Mn$_{2}$PdAl$_{3}$ [P4/mmm], NSP calculation | DFT-PBEsol | unit-cell parameter a: 2.960 Å | lattice parameter c: 8.649 Å | mass per unit volume: 6.514 g/cm3 | mean nearest-neighbour distance: 2.516 Å
Fe$_{4}$IrCoSi$_{2}$ [P$\bar{4}$m2] | DFT-PBEsol | shear sound speed (polycrystalline): 3.091 km/s | Debye temperature (elastic): 460.9 K
Mn2Fe3Pt3 [R3m], at 9 GPa | DFT (r2SCAN) | volume per atom: 13.5 A^3/atom
Ga$_{5}$Sb$_{2}$AsSe$_{3}$ [Pmm2] | DFT (r2SCAN) | E$_{form}$: -0.45 eV/atom
Ba2In5Al3 [P-4m2], +1.5% biaxial strain in the (001) plane, other dimensions held | DFT (r2SCAN) | mean nearest-neighbour distance: 3.010 Å | smallest first-neighbour distance of aluminum: 2.750 Å | longest Al bond length in the first coordination shell: 2.833 Å
YRu$_{2}$GeP [I4mm] | MACE-MPA-0 (machine-learned potential) | volume per atom: 16.8 A^3/atom
cubic YOH [F-43m] | HSEsol | calculated min. direct gap: 5.363 eV | hole eff. mass (directional harmonic avg.): 1.546 mₑ
Sc$_{2}$Pd$_{6}$B [Fm$\bar{3}$m] | hybrid DFT (HSE06) | wavenumber of the lowest-lying optical phonon at the Brillouin zone centre (negative if imaginary): 77.16 cm^-1
CrS2 [Pa-3] | rev-vdW-DF2 | volume per atom: 15.3 A^3/atom
Ni$_{4}$B [R$\bar{3}$m] | DFT (r2SCAN) | mass per unit volume: 8.124 g/cm3 | mean nearest-neighbour distance: 2.044 Å | unit-cell parameter a: 4.989 Å | lattice parameter c: 13.97 Å | d$_{avg}$ (Ni site to first-shell neighbours): 2.303 Å
Hg3MgSe2Te2 [R3m] | PET-OMat-S (machine-learned potential) | isotropic shear modulus μ (Hill approximation): 13.38 GPa | Young's modulus E in the Hill approximation: 35.77 GPa | C11: 60.33 GPa | C12: 28.46 GPa | C13: 22.65 GPa | C33: 60.91 GPa
MgMn$_{4}$Se$_{2}$Te$_{3}$ [I$\bar{4}$m2], collinear AFM, moments changing sign from one (100) plane to the next | DFT (r2SCAN) | volume per atom: 29.2 A^3/atom
Li$_{2}$HgSiS$_{3}$Se [Cc] | DFT (r2SCAN) (remark: doubtful) | hole eff. mass (directional harmonic avg.): 0.811 mₑ
CH$_{5}$NS$_{2}$ [Pc], at 4 GPa | HSE06+D3 | calculated band gap E$_{g}$: 2.22 eV
Cu$_{6}$Hf$_{2}$TaAs$_{6}$ [P$\bar{3}$1m], under biaxial strain of +3% in the (11$\bar{2}$0) plane | DFT (r2SCAN) | volume per atom: 17.2 A^3/atom
Mn2Au3 [I4/mmm] | TM | calculated band gap E$_{g}$: 0.00 eV